DFT results

| crystal | space group | case | experiment | functional | theoretical E_gap [eV] |
|---|---|---|---|---|---|
| Ga4AlP5 | Imm2 | -2.4% biaxial strain in the (001) plane | - | HSE06@PBE | 2.05 |
| CdO | Fm-3m | - | band gap 0.84 eV (rocksalt, 300 K, indirect) | PBE+D4 | 0.00 |
| chalcopyrite silver indium selenide | - | 1.5 GPa | AgInSe2 (chalcopyrite, I-42d) at ambient pressure: band gap 1.24 eV (300 K) | PBEsol | 0.00 |
| Zr2Ag | I4/mmm | +2% uniaxial strain along [100], other dimensions held | - | LDA (VWN) | 0.00 |
| TaNbO5 | Pm | - | - | r²SCAN+rVV10 | 2.09 |
| Bi2CdTi | R3m | at the lattice parameters of CdTiSb2 | - | HSE06 | 0.33 |
| ordered PbS0.4Se0.6 | R-3m | under uniaxial strain of +0.5% in the [11-20] direction | - | LDA | 0.00 |
| HfO4Sn | Cmmm | - | - | HSEsol | 3.96 |
| AsGaIn3N3 | Amm2 | +3% shear, axes [001] and [100] | - | PBEsol | 0.00 |
| Li2FeSe3 | C2/m | - | - | PBE+U | 0.00 |
| CrN4VW2 | Pmm2 | uniaxially strained by +2% along [100], zero transverse strain | - | optB88-vdW | 0.00 |
| ordered Hf0.5Zr0.5S2 | P-3m1 | 1 GPa | - | GW (G₀W₀@PBE) | 1.40 |